Simulation summary

Cl-covered GaN(0001), θ = 0.75 per top Ga atom, recoil ejection of GaCl from the surface, E_kick = 8.724 eV away from the surface along its normal, on GaCl as a whole incl. bridging ligands, single run, 3 Ga-N, 1 Ga-Cl and 1 Cl-Ga anchoring bonds, Ga 2.12 Å below the topmost atom, 1.05 nm² cell, 0 K
functional: r2SCAN molecular dynamics
remark: may be off, as the trajectory didn't conserve energy well
ΔE_pot at 201.44 fs: 6.34 eV
ΔE_pot at 274.42 fs: 6.71 eV
ΔE_pot at 395.12 fs: 6.79 eV
ΔE_pot at 456.87 fs: 6.38 eV

pristine (100) facet of MgO, one impact of a neutral 25 eV H atom, incident along the normal, aimed at a point 0.1 Å from the highest Mg atom, on a line that passes 0.10 Å from Mg at the top and 0.09 Å from O 2.1 Å below the top, slab at 0 K, depths below the host's highest atom, negative above it
functional: r2SCAN molecular dynamics
remark: the pseudopotentials make the closest collision's repulsion too high; one trajectory, not a mean
ΔE_pot at 5.6 fs: 4.40 eV
ΔE_pot at 6.6 fs: 0.11 eV
ΔE_pot at 7.6 fs: 0.02 eV
ΔE_pot at 8.5 fs: 0.22 eV
ΔE_pot at 9.5 fs: 0.43 eV
ΔE_pot at 51 fs: 1.72 eV

(110)-oriented molybdenum with 10.7 × 10¹⁴ sulfur atoms/cm² added to its bare surface, recoil ejection of S from the surface, T = 0 K, cell area A = 0.84 nm², E_recoil = 5.605 eV, outward and ⊥ surface, outermost S bound to 3 substrate Mo atoms, single trajectory
functional: r2SCAN molecular dynamics
ΔE_pot at 9.38 fs: 1.26 eV
ΔE_pot at 21.23 fs: 3.08 eV
ΔE_pot at 37.96 fs: 4.31 eV
ΔE_pot at 57.39 fs: 4.81 eV
ΔE_pot at 87.11 fs: 4.96 eV

β-Si3N4(0001) with 6.0 NH2 and 6.0 NH per nm², after 6.0 exchanges per nm² of NH2 for Cl, one impact of a neutral 25 eV Ar atom, incident along the normal, aimed at a point 0.1 Å from the highest Si atom, on a line that passes 1.00 Å from Cl 1.7 Å above the top and 0.10 Å from Si 0.1 Å below the top, slab at 0 K, depths below the host's highest atom, negative above it
functional: r2SCAN molecular dynamics
remark: one trajectory, not a mean
ΔE_pot at 37.6 fs: 5.29 eV
ΔE_pot at 49.6 fs: 13.42 eV
ΔE_pot at 112.5 fs: 11.43 eV
ΔE_pot at 156 fs: 10.42 eV
ΔE_pot at 177 fs: 9.18 eV
ΔE_pot at 214.5 fs: 7.82 eV

(0001)-oriented 4H-SiC surface bearing one H per top Si atom, one impact of a neutral 25 eV Ar atom, perpendicular incidence, target point 0.1 Å from the highest Si, line 0.10 Å from H lying 1.5 Å above the top and 0.10 Å from Si lying at the top, substrate at 0 K, depth zero at the host's highest atom and negative above it
functional: r2SCAN molecular dynamics
remark: one trajectory, not a mean
ΔE_pot at 217.5 fs: 9.66 eV
ΔE_pot at 257.5 fs: 10.30 eV

clean Ge(100)-p(2×2) buckled-dimer surface after addition of 1.6 F atoms per nm², recoil ejection of GeF from the surface, individual trajectory after a 5.713 eV surface-normal kick toward the vacuum on GeF as a whole, linked to the slab by 3 Ge–Ge bonds, its Ge located 1.68 Å below the uppermost atom, 1.28 nm² cell at 0 K
functional: r2SCAN molecular dynamics
ΔE_pot at 15.78 fs: 0.77 eV
ΔE_pot at 33.19 fs: 2.19 eV
ΔE_pot at 52.72 fs: 2.93 eV
ΔE_pot at 75.6 fs: 3.33 eV
ΔE_pot at 105.02 fs: 3.74 eV
ΔE_pot at 134.44 fs: 4.07 eV

α-phase Al2O3(0001), bare before modification, O replaced by 2 F, 7.3 per nm², recoil ejection of AlF from the surface, E_kick = 8.921 eV away from the surface along its normal, on AlF as a whole incl. bridging ligands, single run, 2 Al-O, 3 Al-F and 1 F-Al anchoring bonds, Al 1.30 Å below the topmost atom, 1.37 nm² cell, 0 K
functional: r2SCAN molecular dynamics
remark: may be off, as the trajectory didn't conserve energy well
ΔE_pot at 8.88 fs: 1.81 eV
ΔE_pot at 19.06 fs: 3.11 eV
ΔE_pot at 31.86 fs: 4.14 eV
ΔE_pot at 47.88 fs: 4.80 eV
ΔE_pot at 64.65 fs: 4.89 eV
ΔE_pot at 84.25 fs: 4.94 eV

a-SiO2 (free OH areal density 1.4 nm⁻²), one impact of a neutral 50 eV Ar atom, polar angle 75° from the surface normal, flight line 1.09 Å from O 0.7 Å down from the top and 0.87 Å from Si 1.7 Å down from the top, slab temperature 0 K, depth = distance below the highest host atom, negative if above
functional: r2SCAN molecular dynamics
remark: the total energy wasn't well conserved; one trajectory, not a mean; a learned potential made the glass
ΔE_pot at 25.9 fs: -0.01 eV
ΔE_pot at 30.1 fs: 0.06 eV
ΔE_pot at 55.2 fs: -0.03 eV
ΔE_pot at 80.3 fs: -0.06 eV
ΔE_pot at 102.3 fs: 18.95 eV
ΔE_pot at 139 fs: 14.82 eV

pristine TiN(100) after an uptake of 2.8 F atoms nm⁻², recoil ejection of TiF from the surface, COM kick to TiF along the outward normal, E_recoil = 8.526 eV, 5 Ti-N bonds to slab, group's Ti at depth 1.82 Å from topmost atom, A_cell = 0.71 nm², T = 0 K, one run
functional: r2SCAN molecular dynamics
ΔE_pot at 153.4 fs: 7.68 eV